First-principles data

| formula | space group | case | method | remark | result |
|---|---|---|---|---|---|
| H-containing amorphous SiOCN (11 at.% H, simulated as Si40O40N18C10H14) | - | reaction Si-O + H2O → Si-OH + H-O of one molecule with one Si-O bond, at one 1.63 Å bond picked as typical, with the attacked Si bonded to 2 O, 1 N and 1 C, and the leaving O to 2 Si at an angle of 126° to the bond, with the molecule beside it, before it reacts | r2SCAN+rVV10 | the glass is a bond-switching model | interatomic distance from the attacked Si center to the leaving-group O 1.63 Å; d(Si–O) between the attacked atom and the O from the molecule 4.08 Å; distance between the O of the molecule and the transferred H 0.98 Å; distance between the leaving O and the transferred H 3.00 Å |
| antiparallel bilayer of HfS2 on ZrS2 in AbC CbA stacking | - | stacking listed bottom to top, anions in uppercase, layers strained to a common in-plane lattice constant | r2SCAN+rVV10 | not checked against measurements | relative stacking energy (AbC AcB set to zero) 62.67 meV per unit cell; interlayer separation measured between the facing planes of atoms 3.575 Å; potential step (top vacuum minus bottom vacuum) 29.2 mV |
| Sb on the Si sublattice at the coincidence-site interface of B20 CoSi(001) and O-terminated α-quartz SiO2(0001) | - | area per solute 1.54 nm², supercell with 8:7 surface cells, rotation angle 0°, in-plane strains in SiO2 of 2.9% and 1.8% | r2SCAN meta-GGA | this method missed its lab check; an idealized interface, with no sites tried inside the SiO2; the partner has distorted; the host has moments that may be an artifact; the interface was relaxed in a higher electronic state; the conductor would break within itself first; the fracture surfaces are metastable; the bare oxygen-rich face may have a lower form | Δ(2γ_int) per solute atom in the Rice-Wang model, solute on the CoSi fracture surface (negative = embrittling) -1.52 eV; solute-induced change in the work of separation per unit area, with the solute left on the CoSi fracture surface -0.16 J m⁻² |
| GeSi3 | P-4m2, no. 115 | K in an interstitial position, ordered alloy, at the chemical-potential limit that minimizes the defect formation energy, μ_K = -0.58 eV referenced to the element | r2SCAN with HSE06 band edges | a lower state may be missing; not checked against measurements | energy of formation for net charge +1 with the electron chemical potential at the VBM 3.98 eV; ΔH_f (E_F = E_VBM + E_g/2) 4.44 eV |
| elementary step CCHCHCO* + * → CHCHC* + CO* on Ru(10-11) | - | - | harmonic transition-state theory on r2SCAN+rVV10//rev-vdW-DF2 | the same calculation in rev-vdW-DF2 missed its lab check on barriers | log10 of the forward rate constant in s⁻¹ at 200 °C 5.6; log10 of the forward rate constant in s⁻¹ at 300 °C 7.1; log10 of the forward rate constant in s⁻¹ at 400 °C 8.1; log10 of the reverse rate constant in s⁻¹ at 300 °C, per site at unit coverages 0.9 |
| gas-phase reaction RuO4 + Si(NH2)4 → RuO3(NHSi(NH2)3)(OH) | - | second reactant: a molecular model of an amino group; surface modeled: silicon nitride | r2SCAN-D4//ωB97X-D3(BJ) | not checked against measurements; spin-contaminated; part of the path wasn't followed, so the barrier may be higher | enthalpy barrier at 298 K with respect to the free reactants on the singlet potential energy surface 102.3 kJ/mol |
| amorphous In-Ga-Zn oxide (In:Ga:Zn = 4:1:1) | - | O atom (bonded to 1 In, 1 Ga and 2 Zn; 3.67 Å from the defect) at interstitial H (charge -1; as a hydroxyl; nearest metals In at 2.6 Å, In at 2.6 Å, Zn at 2.7 Å, In at 2.8 Å and In at 2.8 Å) | LAK on r2SCAN geometries | such values missed their lab check; a learned potential made the glass; metals trap two of the electrons, and in HSE06 such forms are almost never as stable as charge +1 | C_Q(¹⁷O) -2.74 MHz |
| gaseous SiF2(NEtMe) | - | name: (ethylmethylamido)difluorosilicon | ωB97X-D3(BJ) | - | Hirshfeld charge of the silicon atom 0.42 e; Hirshfeld charge q(F) per atom -0.20 e; Hirshfeld partial charge on the ethylmethylamino group -0.01 e; Hirshfeld atomic spin population of silicon 0.71; Hirshfeld spin population on each F atom 0.07; Hirshfeld spin population on the NEtMe ligand 0.16 |
| NH2 adsorbed on the clean α-MoO3(010) surface | - | adsorbed as the whole molecule, 0.77 per square nanometre | HSE06-D3//r2SCAN+rVV10 | not checked against measurements | energy of adsorption, negative when adsorption is favorable -1.05 eV |
| Sc(N(CH3)2)2 adsorbed on Al/Sc-terminated Al3Sc(111) | - | - | rev-vdW-DF2 | - | internal C-H bond length of the adsorbate 1.14 Å |
| In-Ga-Zn oxide (amorphous, 2:2:1 metal atomic ratio) | - | O atom (bonded to 2 In, 2 Ga and 1 Zn at 1.90 to 2.37 Å), quenched, defect-free, sample ID 3 | r2SCAN meta-GGA | such values missed their lab check; a learned potential made the glass | C_Q(¹⁷O) -2.39 MHz; asymmetry parameter η of the electric field gradient tensor 0.73 |
| amorphous oxide of In and Zn in the atomic ratio 1:1 | - | Zn atom (bonded to 4 O; 2.46 Å from the defect) at interstitial H (charge +1; as a hydroxyl; nearest metals Zn at 2.5 Å, In at 2.6 Å, In at 2.6 Å, Zn at 2.6 Å and Zn at 2.9 Å) | r2SCAN meta-GGA | such values missed their lab check; a learned potential made the glass; includes a lasting rearrangement of the glass | ⁶⁷Zn C_Q -21.5 MHz; asymmetry parameter η of the electric field gradient tensor 0.88 |
| one Hf atom on defect-free freestanding single-layer 1H-WS2 | - | - | HSE06+rVV10 on r2SCAN+rVV10 geometries | the same calculation in r2SCAN+rVV10 missed its lab check; a lower state that displaces an atom of the sheet isn't counted | E_sheet + E_free atom − E_sheet+atom at the most stable site 1.99 eV |
| O-vacancy defect in a-In-Ga-Zn-O of metal composition In:Ga:Zn = 1:4:1 (atomic) | - | 174-atom supercell, sample 7 | DD-PBE0 | a learned potential made the glass; not checked against measurements | CTL (+2/0) depth from the CBM, most stable site at each charge 0.52 eV |
| gas-phase dissociative ionization e⁻ + AlH2(NEtMe) → AlH2⁺ + NEtMe + 2 e⁻ | - | - | B2GP-PLYP-D3(BJ)//ωB97X-D3(BJ) | not checked against measurements | E_th (thermochemical, 0 K) 11.10 eV |
| C6H6(a) + O(a) → cyclo[CCHCHCHCHCH](a) + OH(a) step on the Mo(321) slab | - | - | optB88-vdW//rev-vdW-DF2 | the same calculation in rev-vdW-DF2 missed its lab check | activation energy relative to the separately adsorbed reactants 1.37 eV |
| surface step MoOCl4* + Si* ⟶ MoOCl3* + SiCl* on Mo5Si3(110) terminated by Si | - | - | harmonic transition-state theory on RPBE//rev-vdW-DF2 | - | log10 of the forward rate constant in site⁻¹ s⁻¹ at 200 °C and unit coverages 5.6; log10 of the forward rate constant in site⁻¹ s⁻¹ at 300 °C and unit coverages 7.0; log10 of the forward rate constant in site⁻¹ s⁻¹ at 400 °C and unit coverages 8.0 |
| polar orthorhombic (Pca21) HfO2 with Al on 12.5% of the cation sites and compensating vacancies on 3.12% of the O sites | - | cell relaxed to zero stress, single Hf28Al4O62 SQS, all units switched together through Pbcm, oxygen penetrating the cation planes | DFT-LDA | the same calculation in r2SCAN+rVV10 missed its lab check; a more distorted form of the stress-free polar phase is lower; real films switch at far lower fields | E_c,int from the path's maximum slope, forward direction 18.7 MV/cm; intrinsic E_c from the steepest slope of the path (backward) 17.6 MV/cm |
| Ga2O3 (amorphous) | - | O atom (neighbours Ga at 1.84 Å (which has 4 O), Ga at 1.90 Å (5 O), Ga at 1.91 Å (3 O); 3.06 Å from the defect) at an O vacancy (charge 0; the missing O was bonded to 3 Ga; nearest metals Ga at 1.5 Å, Ga at 1.7 Å, Ga at 2.2 Å, Ga at 3.3 Å and Ga at 3.5 Å) | r2SCAN ΔSCF | not checked against measurements; a learned potential made the glass | O 1s core-level binding energy shift relative to the O average in the defect-free film 0.01 eV |
| the gas-phase reaction Ir(allyl)(CO)2 + NH3 → Ir(NH2)(CO)2 + propene | - | - | transition-state theory on r2SCAN-D4//PBE0-D3(BJ) | not checked against measurements; the saddle lies below the separated products; the barrier from the reactants' complex may be much higher | base-10 logarithm of the per-molecule reaction rate in s⁻¹ at 200 °C and p(co-reactant) = 100 Pa -2.0; base-10 logarithm of the per-molecule reaction rate in s⁻¹ at 300 °C and p(co-reactant) = 100 Pa -1.2; base-10 logarithm of the per-molecule reaction rate in s⁻¹ at 400 °C and p(co-reactant) = 100 Pa -0.6 |
| amorphous SiO2 with 4.1 OH per nm² | - | WF6 adsorbed on a full inhibitor layer of bis(dimethylamino)dimethylsilane (bound by SiMe2(NMe2)2 + H* → SiC4H12N* + C2H7N; 2.1 per nm²), 1.45 nm² cell | r2SCAN+rVV10 | not checked against measurements; one patch of a glass that a learned potential made; the slab has a lower form | adsorption energy of the intact molecule, negative when bound -0.44 eV |
| reaction CF3CN(g) + e⁻ → CF2CN⁻(g) + F(g) | - | parent molecule: trifluoroacetonitrile | ωB97M-V//ωB97X-D3(BJ) | not checked against measurements | E_th (thermochemical, 0 K) 3.03 eV |
| La_Ta in a-Ta50Si20N30 | - | mean across local environments, one per site | RPBE on r2SCAN geometries | not checked against measurements; a learned potential made the glass; only 2 sites gave a value; sites were chosen for an easy hop of the host's atom | vacancy binding energy, E_b, with a neighbouring Ta vacancy (positive if attractive) 1.28 eV |
| aluminium nitride (AlN) | P6_3mc, no. 186 | Si replacing Al at a mixed edge–screw threading dislocation with an a+c Burgers vector, 1/3⟨11-23⟩ dislocation on (1-100), line parallel to [0001], energetically preferred core among those found, defect–defect distance along the line 10.0 Å | r2SCAN meta-GGA | - | shortest bond length of Si at the dislocation core in the +1 charge state 1.72 Å; Löwdin charge on Si at the dislocation core in charge state +1 1.46 e; distance r from the core center, most stable site, charge state +1 2.6 Å; excess Voronoi volume, in the undecorated dislocation core, of the lowest-energy site for defect charge +1 1.9 % |